DFT results

Task: estimate the DFT (PBEsol) result for In₃Ga₄SbAs₆ (R3m, No. 160) ((0001)-plane biaxial strain: +1%).
Answer: energy relative to the unstrained cell 1.843 meV/atom and mean in-plane stress, positive in tension 1.190 GPa

Task: estimate the PET-OMat-S (machine-learned potential) result for WTa₆ (I4/mmm, No. 139) (remark: without LO-TO splitting).
Answer: highest zone-center phonon 165 cm⁻¹

Task: estimate the r2SCAN meta-GGA result for UIr₆Ge₆ (P6/mmm, No. 191) (remark: not the ground state).
Answer: volume 16.1 Å³ per atom

Q: What does HSE06 hybrid DFT give for Rb₂TeBr₂Cl₂I₂ (C2/m, No. 12) (uniaxial strain ε = -4.5% along [010]) (remark: doubtful)?
A: The electron effective mass is 0.52 electron masses.

Task: estimate the r2SCAN meta-GGA result for Pb3S2Te (C2/c).
Answer: formation energy -0.58 eV per atom

Q: What does DFT (PBEsol) give for BeHg2ZnTe4 (P-4m2)?
A: The elastic constant C13 is 39.87 GPa, the elastic constant C33 is 67.20 GPa, the elastic constant C44 is 27.16 GPa, the Poisson's ratio (Hill average) is 0.317, the longitudinal speed of sound in a polycrystal is 3.276 km/s and the transverse speed of sound in a polycrystal is 1.695 km/s.

Q: What does HSE06 hybrid DFT give for FePd₆Cu (P4/mmm, No. 123)?
A: The magnetic moment is 0.68 μB per atom.

Q: What does HSE06+D3(BJ) give for C₂₂H₁₂N₂O₂S (P-1, No. 2)?
A: The theoretical band gap is 1.57 eV.

Q: What does HSE06 hybrid DFT give for ordered Mg₀.₂₅Cd₀.₇₅Se₀.₅Te₀.₅ (P3m1, No. 156)?
A: The theoretical smallest direct gap is 1.349 eV.

Q: What does rev-vdW-DF2 give for GeSb₂SeTe₃ (Pm, No. 6) ((001)-plane biaxial strain: -2%)?
A: The lattice constant a is 7.139 Å, the lattice constant b is 4.135 Å, the lattice constant c is 14.16 Å, the density is 6.276 g/cm³, the mean distance to the nearest neighbour is 2.908 Å and the shortest distance from Sb to its first shell of neighbours is 2.957 Å.

Q: What does DFT (PBEsol) give for Rh2NiAl4 (R-3m) (-4.5% biaxial strain in the (0001) plane, other dimensions held)?
A: The density of states within about 0.2 eV of the Fermi level is 0.246 states/eV per atom, the energy relative to the unstrained cell is 79.43 meV/atom and the mean in-plane stress, positive in tension is -22.32 GPa.

Task: estimate the DFT (PBEsol) result for Cd2ZnS2Se (P3m1) (at 6 GPa).
Answer: change in volume -7.852 %

Task: estimate the HSE06 hybrid DFT result for MoSnSe4 (Imm2) (on the lattice of ZrSnSe4).
Answer: theoretical band gap 0.39 eV

Task: estimate the DFT (PBEsol) result for Fe₃Ni (Immm, No. 71) (cell parameters taken from Fe₃Pt).
Answer: magnetic moment 2.18 μB per atom

Q: What does optB88-vdW+U give for CuBi₃O₆ (P2/m, No. 10)?
A: The hole mass (harmonic mean over directions) is 1.380 m_e.

Q: What does r2SCAN meta-GGA give for AuIn₅S₄Se₄ (P-42m, No. 111)?
A: The volume is 27.0 Å³ per atom.

Q: What does DFT (PBEsol) give for CoCu₃Ti₃Al (C222, No. 21)?
A: The spin polarisation near the Fermi level is 5.47 % and the largest spin moment on one atom is 0.507 μB.

Q: What does rev-vdW-DF2 give for C2GeSi (R3m) (at 4 GPa)?
A: The theoretical band gap is 0.00 eV.

Q: What does r2SCAN+rVV10 give for Rh₃NiAl₆ (Amm2, No. 38) (external pressure of 8 GPa)?
A: The density of states within about 0.2 eV of the Fermi level is 0.418 states/eV per atom.

Task: estimate the optPBE-vdW result for PdNi₇Ge₄ (P-3m1, No. 164).
Answer: density of states within about 0.4 eV of the Fermi level 0.533 states/eV per atom

Q: What does SevenNet-0 (machine-learned potential) give for CsScTe2 (P63/mmc) (remark: without LO-TO splitting)?
A: The highest zone-center phonon is 190 cm⁻¹.

Q: What does DFT (PBEsol) give for Na₂Al₂As₃ (P2₁/c, No. 14) ((010) plane strained biaxially by +2.4%, remaining dimensions unchanged)?
A: The energy relative to the unstrained cell is 6.380 meV/atom and the mean in-plane stress, positive in tension is 1.772 GPa.

Q: What does HSE06+D3(BJ) give for C2H8ClNOPb (P-1)?
A: The theoretical smallest direct gap is 3.647 eV, the shear modulus (Hill average) is 3.32 GPa, the Young's modulus (Hill average) is 8.66 GPa and the Poisson's ratio (Hill average) is 0.302.

Task: estimate the HSE06 hybrid DFT result for Hf₄Si₂GeZn (P-6m2, No. 187).
Answer: volume 19.9 Å³ per atom

Q: What does PET-MAD-S 1.6 (machine-learned potential) give for SrCaMgH₆ (P3m1, No. 156)?
A: The bulk modulus is 49 GPa.

Q: What does rev-vdW-DF2 give for CaSbSe₃ (R-3, No. 148) (cell parameters taken from CaSbS₃)?
A: The hole mass (harmonic mean over directions) is 0.922 m_e.

Q: What does r2SCAN-L give for TiRh₆Ga (P4/mmm, No. 123)?
A: The density of states within about 0.2 eV of the Fermi level is 0.819 states/eV per atom.

Task: estimate the optB88-vdW result for InV₄NiSe₈ (F-43m, No. 216).
Answer: magnetic moment 0.36 μB per atom

Task: estimate the DFT-LDA result for HfAuMn (I4mm, No. 107) (remark: not the ground state).
Answer: density of states within about 0.4 eV of the Fermi level 0.940 states/eV per atom and largest spin moment on one atom 2.870 μB

Q: What does PET-OMat-S (machine-learned potential) give for V5S6 (P-31c)?
A: The formation energy is -0.92 eV per atom.

Task: estimate the rev-vdW-DF2 result for PbMgSe2 (Amm2).
Answer: volume 26.3 Å³ per atom

Task: estimate the r2SCANh result for Sc2Bi2Sb2Se9 (Cm).
Answer: theoretical smallest direct gap 1.512 eV